Computed values

compound, system, method, remark, result
F-terminated amorphous HfO2 (6.7 F nm⁻²), "reaction F* + HfCp(NMe2)3 → NMe2* + Hf(C5H5)F(NMe2)2 (HfCp(NMe2)3 = (cyclopentadienyl)tris(dimethylamido)hafnium), lateral cell area: 1.19 nm²", r²SCAN+rVV10, one patch of a glass that a learned potential made; the saddle may be that of another motion; the slab has a lower form, dTS(Hf–F) of the bond formed in the reaction 2.04 angstrom; dTS(N–Hf) of the bond formed in the reaction 2.10 angstrom; dTS(Hf–N) of the bond cleaved in the reaction 3.30 angstrom; lower limit on the imaginary-mode wavenumber at the TS 24 cm^-1
bare W(110), "HfCl4 adsorbed on a full inhibitor layer of benzoic acid (bound by PhCOOH → C7H5O2* + ½ H2; 2.0 per nm²), less one molecule per cell,, 1.48 nm² cell, gas at 10 Pa", transition-state theory on rev-vdW-DF2//r²SCAN+rVV10, not checked against measurements; with estimated vibrations, "log10 θeq of the intact molecule at 250 °C, neglecting reactions 0.0"
dried amorphous SiO2 surface exposing strained Si sites (free OH density 1.4 nm⁻²), "reaction O-H* + Ru(tmm)(CO)3 → O-Ru(CO)3(tmm·H)* (Ru(tmm)(CO)3 = tricarbonyl(trimethylenemethane)ruthenium) at a full inhibitor layer of (dimethylamino)trimethylsilane (bound by SiMe3(NMe2) → SiC3H9* + C2H6N*; 0.7 per nm²), surface cell area 1.45 nm², p = 10 Pa", transition-state theory on ωB97M-V//r²SCAN+rVV10, "not checked against measurements; one patch of a glass that a learned potential made; the product can fall back, so it assumes a further step that takes 1 s; the slab has a lower form; with estimated vibrations", "log₁₀ of the net reaction rate per surface site (s⁻¹) at 150 °C, side reactions ignored -8.6; log₁₀ of the net reaction rate per surface site (s⁻¹) at 250 °C, side reactions ignored -7.2; log₁₀ of the net reaction rate per surface site (s⁻¹) at 350 °C, side reactions ignored -7.7"
bare TiN(100) surface, "Mo(CO)6 adsorbed on a full inhibitor layer of butylphosphonic acid (bound by BuPO3H2 → PC4H10O3* + ½ H2; 5.6 per nm²), lateral cell area: 1.78 nm²", r²SCAN+rVV10, -, d_min(O_molecule–H_inhibitor) 2.53 angstrom; precursor Mo height relative to the top of the undisturbed layer (highest heavy atom) 3.9 angstrom; sum of the Bader net atomic charges over the adsorbed molecule -0.02 e
bare Ru(0001), "bis(cyclopentadienyl)cobalt adsorbed on a full inhibitor layer of acetic acid (bound by AcOH → C2H3O2* + ½ H2; 7.6 per nm²), 1.57 nm² cell", optB88-vdW//r²SCAN+rVV10, not checked against measurements, molecular adsorption energy (negative if bound) -0.45 eV
clean (111) surface of copper, "reaction [C4H9S]* + AlEt3 → Et* + [C4H9S]AlEt2 (AlEt3 = triethylaluminium) at a full inhibitor layer of butanethiol (bound by BuSH → C4H9S* + ½ H2; 6.1 per nm²), surface cell area 1.48 nm², p = 10 Pa", transition-state theory on r²SCAN+rVV10, "not checked against measurements; a higher saddle may lie on the way; a surface atom is drawn up, over an unknown barrier; an inhibitor lifts off the surface, over an unknown barrier; an unconfirmed saddle; with estimated vibrations", Arrhenius activation energy of the reaction from the adsorbed state at 250 °C 2.05 eV; log10 of the pre-exponential factor for the reaction from the adsorbed state in s⁻¹ at 250 °C 12.5; log10 of the forward rate constant from the adsorbed state (s⁻¹) at 250 °C -7.3; log10(k_rev/s⁻¹) at 250 °C 11.2; log10 of the reaction probability per surface collision at 250 °C -21.3